DFT results

| compound | space group | system | theory | remark | result |
|---|---|---|---|---|---|
| wurtzite SiGe(101̄0) surface | P6₃mc | H-terminated 6.8 Å slab | r2SCAN | - | distance between the film's outermost nuclei other than H 4.437 Å; shortest distance between two atoms other than H 2.385 Å |
| rhombohedral indium gallium sulfide (InGaS₃) | R3c | - | MACE-MPA-0+D3(BJ) (machine-learned potential) | - | volume 20.0 Å³/atom |
| rhombohedral titanium tantalum carbide (TiTaC₂) | R3̄m | - | rev-vdW-DF2 | - | density of states within about 0.4 eV of the Fermi level 0.293 states/eV per atom |
| hexagonal tantalum nitride (TaN) | P6₃/mmc | neutral Ta vacancy (V(Ta)), cell size N_atoms = 36 | r2SCAN | - | mean outward shift of the defect site's first shell of neighbours 0.091 Å; largest shift of a host atom 0.111 Å |
| orthorhombic MgPb intermetallic | Pmma | - | r2SCAN+rVV10 | doubtful: the k-mesh, or the interpolation on it, may be too coarse | density of states within about 0.2 eV of the Fermi level 0.370 states/eV per atom |
| trigonal BiSbI₆ | P312 | 2D sheet, layer number N = 1 | r2SCAN+D3(BJ) | - | ionization potential 6.44 eV |
| orthorhombic In₃PAs₂ | Imm2 | - | SevenNet-0 (machine-learned potential) | without LO-TO splitting | highest zone-center phonon 287 cm-1 |
| InAlN2 | Pmn21 | neutral In interstitial, 32-atom cell, from the pure elements | LDA | doubtful: it includes the strain energy of another functional's geometry | formation energy 6.48 eV |